First-principles data

## LiMnCl6 (C2/m)
rVV10 results
mean distance d_avg of the 6 nearest atoms from the Mn site: 2.286 angstrom

## Sr2MnPbTe4 (P2/m)
r2SCAN results
mean distance d_avg of the 6 nearest atoms from the Mn site: 3.075 angstrom